Compound; Symmetry; Case; Theory; Remark; Result
Cd3NiS4; Amm2; -; GGA-PBE; -; "density of states within about 0.2 eV of the Fermi energy 0.382 states/eV per atom; spin polarization near the Fermi level -67.77 %; largest local spin magnetic moment μ_spin 1.257 Bohr magnetons"
TaWN2; Pmm2; +3% biaxial strain in the (100) plane, other dimensions held; PET-OMat-S (machine-learned potential); -; "total energy per atom referenced to zero strain 46.77 meV/atom; mean in-plane stress (negative in compression) 21.86 GPa"
La₂TaNbO₈ (lanthanum tantalum niobium oxide); P2; -; LAK; -; hole eff. mass (directional harmonic avg.) 1.971 m_e
NbWAl; P-6m2; -; GGA-PBEsol; -; "ρ_calc 10.23 g/cc; average nearest-neighbor distance 2.667 angstrom; lattice parameter a 4.598 angstrom; c 2.691 angstrom; Nb-site bond length averaged over the 11 nearest neighbours 2.837 angstrom"
SnSi₂CGe₂; Cm; -; RPBE; doubtful: it includes the strain energy of another functional's geometry; E_f 0.3 eV atom⁻¹
Li₂NbBiO₆ (lithium niobium bismuth oxide); R3; -; GGA-PBEsol; -; "lattice parameter a 5.346 angstrom; c 14.29 angstrom; ρ_calc 5.800 g/cc; average nearest-neighbor distance 2.015 angstrom; shortest Nb–neighbor distance in the first coordination shell 1.901 angstrom; distance from niobium to the furthest atom in its first coordination sphere 2.122 angstrom"
GeS; -; 2D form, -2.4% biaxial strain in its plane; revPBE; doubtful; electron band mass 0.40 m_e
GaAl₃As₃Sb; Cm; +3% shear strain between [001] and [010]; DFT-LDA; -; "average nearest-neighbor distance 2.456 angstrom; shortest As–neighbor distance in the first coordination shell 2.421 angstrom; distance from arsenic to the furthest atom in its first coordination sphere 2.489 angstrom"
westerveldite (FeAs); -; at 5 GPa; DFT-LDA; -; net spin moment 0.0 μ_B/atom
Zr₂TiS₃Se₃; -; 2D form; GGA-PBEsol; -; IP 5.6 eV
Ga₂AlAs₃ (gallium aluminum arsenide); Imm2; -; HSE06@PBE; -; calculated band gap 1.4 eV
SnSi3Ge4; P-4m2; +0.8% uniaxial strain along [001]; PET-MAD-S 1.6 (machine-learned potential); without LO-TO splitting; ω_max(Γ) 397 cm-1
CsHg₄As₃ (cesium mercury arsenide); P4/mmm; -; PET-MAD-S 1.6 (machine-learned potential); doubtful: it relaxed to a cell whose proportions differ from the given one's by over 8%; E_f 0.0 eV atom⁻¹
Hf₂NbTiO₈ (hafnium niobium titanium oxide); P4̄2m; +0.8% uniaxial strain along [001]; GGA-PBE; doubtful; "density of states within about 0.4 eV of the Fermi energy 0.214 states/eV per atom; spin polarization near the Fermi level 50.04 %"
Ti5SiN8; F-43m; -; SevenNet-0+D3(BJ) (machine-learned potential); without LO-TO splitting; ω_max(Γ) 812 cm-1
WMoS₄ (tungsten molybdenum sulfide); P6̄m2; +3% biaxial strain in the (0001) plane; DFT-LDA; -; hole eff. mass (directional harmonic avg.) 0.567 m_e
IrCuAl2; P4/mmm; -; DFT-LDA; -; "density of states within about 0.2 eV of the Fermi energy 0.364 states/eV per atom; average v_F 6.932 10⁵ m/s"
ScAl₂GaO₆ (scandium aluminum gallium oxide); R3; -; r²SCAN; -; electron band mass 0.49 m_e
LaBi₂ScO₆ (lanthanum bismuth scandium oxide); R3; -; GGA-PBEsol; -; electron band mass 0.97 m_e
ScAl₂Sb₃ (scandium aluminum antimonide); P6̄m2; -; GGA-PBEsol; -; density of states within about 0.2 eV of the Fermi energy 0.462 states/eV per atom
intermetallic Li₂CdPb; Fm3̄m; -; GGA-PBEsol; -; "C44 34.90 GPa; polycrystalline Poisson's ratio ν (Hill average) 0.286"
LiFeSi₂ (lithium iron silicide); Cmcm; -; DFT-LDA; -; E_f -0.2 eV atom⁻¹
intermetallic TaRuCoAl; P4mm; -; GGA-PBE; -; "density of states within about 0.2 eV of the Fermi energy 0.565 states/eV per atom; average v_F 3.292 10⁵ m/s"
AgCuAl4; P4/mmm; -; MACE-MPA-0 (machine-learned potential); -; "isotropic shear modulus μ (Hill approximation) 19.66 GPa; Young's modulus E in the Hill approximation 54.12 GPa; C11 125.8 GPa; C12 33.29 GPa; C13 68.77 GPa; C33 73.72 GPa"